Computed values

## LiLuC2O6 (No. 148), substitutional Hg on the Li site (Hg_Li), 1 in 4
HSE06 hybrid DFT results
calculated occupied-unoccupied gap: 1.389 eV
total spin magnetic moment of the cell: 1 Bohr magnetons
largest atomic spin magnetic moment: 0.369 Bohr magnetons

## VNbW2O10 (No. 99)
CAM-B3LYP results
calculated occupied-unoccupied gap: 3.783 eV
largest atomic spin magnetic moment: 0.770 Bohr magnetons